Calculated properties

- MnCr<sub>3</sub>Ta<sub>2</sub> (Cmmm): PET-OMat-S (machine-learned potential) formation energy from the elements 0.03 eV per atom
- Cu<sub>5</sub>PtSc<sub>6</sub> (Cmmm): rMS-RPBEl (remark: doubtful: it includes the strain energy of another functional's geometry) formation energy from the elements -0.46 eV per atom
- orthorhombic Bi<sub>2</sub>Se<sub>3</sub>: DFT-PBEsol formation energy from the elements -0.36 eV per atom [lab value: Bi2Se3 (R-3m): formation enthalpy = -140.2 kJ/mol, or -0.2906 eV/atom]
- alpha-PbO2-type SnO<sub>2</sub> (Pbcn): DFT-HSE06 formation energy from the elements -1.71 eV per atom [lab value: SnO2 (P42/mnm): formation enthalpy = -138 kcal/mol, or -1.99 eV/atom (298 K)]